| compound | symmetry | system | functional | conduction-band effective mass [mₑ] |
|---|---|---|---|---|
| paraelectric CsH2PO4 | - | [001], [010] shear strain component = +3.38% | LDA | 0.46 |
| trigonal Sr3Zr2HfO9 | P-3m1 | using the Ba3Zr2HfO9 cell parameters | PBE | 0.53 |
| monoclinic ZnSnF6 | Pm | biaxially strained by -1% in the (100) plane | r2SCAN+D3(BJ)-ATM | 0.49 |
| matlockite (PbFCl) | P4/nmm | - | WC | 0.42 |